Computed values

## titanium vanadium silicide (TiV4Si3) in I4/mcm, (101) face, 4.2 Å thick film
DFT-PBE results
mean distance to the nearest neighbour: 2.428 Å
distance between the film's outermost nuclei: 2.639 Å
shortest distance between two atoms: 2.354 Å